wurtzite gallium nitride, pair made of a vacancy on the Ga sublattice and a F substitutional on N, charge +1, spin 1, about Cs symmetry, nucleus: Ga with 4 N at 1.88 to 1.99 Å, 3.29 Å from the atom with the most spin, mean of 2 alike by hybrid DFT (HSE06) (remark: the ground state is unsure) -> ⁶⁹Ga quadrupole coupling constant -22.8 MHz, asymmetry of the EFG tensor 0.16, net unpaired spin inside the atomic Voronoi polyhedron -0.002 electrons, s-orbital spin population in the atom's PAW sphere -0.001 electrons, site-projected net spin of p character (PAW sphere) -0.001 electrons, d contribution to the site's PAW-sphere spin magnetisation 0.001 electrons